Simulation summary

Calculations on P substituting for Ni at the coincidence interface of NiAl(110) with two sheets of graphene (one solute atom per 1.04 nm², matched at 9:20 surface cells, rotated by 30°, graphene strained by 0.8% and -1.2%) with RPBE+D4 (remark: not checked against measurements; an idealized interface, with no sites tried inside the graphene) yield a segregation energy at the most stable site, relative to a substitutional site in bulk NiAl (negative = favorable segregation) of -1.50 eV.